wurtzite MnO by r2SCAN meta-GGA => electron mass in the lightest direction 0.39 mₑ, electron mass in the heaviest direction 0.39 mₑ, density-of-states mass of the electrons 0.38 mₑ, electrons' distance to the next band at their edge 2.41 eV, electrons' least distance to the next band, among the states near their edge 2.31 eV, hole mass in the lightest direction 2.41 mₑ